formula  symmetry  method  result
Zn7IrGe8As12P4  #1  HSEsol  crystal density 5.47 g/cm^3; E_hull (compound itself excluded from the hull) 110 meV atom⁻¹
ordered Hf0.875Ti0.125O2  #1  r²SCAN+rVV10  incompressibility 194 GPa